{"compound": "PdGeSe", "space_group": "Pca2₁, orthorhombic", "method": "r2SCAN+rVV10", "density [g/cm³]": 7.72, "energy above competing phases [meV/atom]": -32, "cohesive energy [eV/atom]": 4.19}
{"compound": "Te₃I₄Br₄", "space_group": "C2/m, monoclinic", "method": "optB86b-vdW", "magnetic moment [μB/atom]": 0.00}
{"compound": "Au₂Mg₃", "space_group": "P4/mbm, tetragonal", "method": "r2SCAN, from the optical spectrum", "plasma energy of the free electrons [eV]": 6.85}
{"compound": "AgCdBr3", "space_group": "R3c", "method": "DFT-HSE06", "calculated band gap [eV]": 2.20}
{"compound": "PbNiLu", "space_group": "F4̄3m, cubic", "method": "isotropic Eliashberg theory in PBEsol", "superconducting temperature by isotropic Eliashberg theory [K]": 1.4}
{"compound": "Pt₃BaP", "space_group": "P4mm, tetragonal", "method": "DFT-PBEsol", "volume [Å³/atom]": 18.9}
{"compound": "Y2Ru2Te", "space_group": "R-3m", "method": "r2SCAN, from the Fermi surface", "mean plasma frequency [eV]": 3.14}
{"compound": "SrPF₇", "space_group": "P42₁2, tetragonal", "method": "DFT-HSE06", "calculated least direct gap [eV]": 9.79}